We ran RPBE on a 5-atom antimony nucleus on the clean RuO2(110) surface (lowest form found, unreacted with the surface) (remark: the same calculation in r2SCAN+rVV10 missed its lab check; the program warned about an electronic state; the slab's magnetism may be an artefact) and found that its single-atom removal energy, referenced to an isolated adatom on the surface is 0.63 eV.

When a 4-atom Nb cluster on bare CoSi2(111), ending in a Si-Co-Si trilayer (lowest form found, unreacted with the surface) is calculated with r2SCAN+rVV10 (remark: this method missed its lab check; a much lower form counts as reacted only by a slightly stretched bond; rests on an intact structure that is metastable against reacting with the surface; the flat form isn't level), the single-atom removal energy, referenced to an isolated adatom on the surface is -1.54 eV.

When a 6-atom gold nucleus on the clean InP(110) surface (lowest form found, unreacted with the surface) is calculated with r2SCAN+rVV10 (remark: this method missed its lab check; may include a change of the surface itself; rests on an intact structure that is metastable against reacting with the surface; the flat form isn't level), the single-atom removal energy, referenced to an isolated adatom on the surface is 0.89 eV.

When a 3-atom In cluster on β-Si3N4(10-10) with 4.5 NH2 and 4.5 NH per nm² (lowest form found, unreacted with the surface) is calculated with rev-vdW-DF2 (remark: the same calculation in r2SCAN+rVV10 missed its lab check; may include a change of the surface itself; the flat form isn't level), the single-atom removal energy, referenced to an isolated adatom on the surface is 1.13 eV.

We ran r2SCAN+rVV10 on a 4-atom Cu cluster on the bare, p(2×2)-reconstructed Ge(100) surface with buckled dimers (lowest form found, unreacted with the surface) (remark: this method missed its lab check; an atom lies within the surface; may include a change of the surface itself; includes the cost of raising sunken adatoms to the surface; includes a change of depth between the clusters) and found that its single-atom removal energy, referenced to an isolated adatom on the surface is 0.09 eV.

When a 4-atom Ni cluster on bare wurtzite ZnO(10-10) (lowest form found, unreacted with the surface) is calculated with rev-vdW-DF2 (remark: the same calculation in r2SCAN+rVV10 missed its lab check; the intact adatom is only metastable; rests on an intact structure that is metastable against reacting with the surface; a cluster changed between flat and heaped in this method; the flat form isn't level), the single-atom removal energy, referenced to an isolated adatom on the surface is 0.84 eV.

We ran r2SCAN+rVV10 on a supported Mo_4 cluster on bare m-WO3(001) (lowest form found, unreacted with the surface) (remark: this method missed its lab check; an atom lies within the surface; may include a change of the surface itself; includes a change of depth between the clusters; rests on an intact structure that is metastable against reacting with the surface) and found that its single-atom removal energy, referenced to an isolated adatom on the surface is -0.38 eV.

We ran GGA-PBEsol on a 5-atom Nb cluster on monolayer 1T-HfS2 (lowest form found, unreacted with the surface) (remark: the same calculation in r2SCAN+rVV10 missed its lab check; rests on an intact structure that is metastable against reacting with the surface) and found that its single-atom removal energy, referenced to an isolated adatom on the surface is 0.49 eV.

When Sn_4/CH3–Si(111) (one CH3 on each top-layer Si atom) (lowest form found, unreacted with the surface) is calculated with r2SCAN+rVV10 (remark: this method missed its lab check; may include a change of the surface itself), the single-atom removal energy, referenced to an isolated adatom on the surface is 3.23 eV.